{"compound": "InGaZnO4", "space_group": "P2/m", "system": "Hf on In's site next to a vacancy of Ga, Ga and Zn ordered in rows, charge -1, spin 1/2, on the In site with 6 O at a mean 2.19 Å, about C1 symmetry, nucleus: O with 2 Ga at 1.90 to 1.91 Å and 1 Zn at 1.99 Å, 2.61 Å from the atom with the most spin", "method": "DFT-HSE06", "¹⁷O HFC principal value Aii (lowest in magnitude) [MHz]": -0.06, "principal component of A(¹⁷O) with the second-largest magnitude [MHz]": 0.21, "principal component of A(¹⁷O) with the largest absolute value [MHz]": -17.4, "core contribution to the ¹⁷O Fermi contact term [MHz]": 4.41}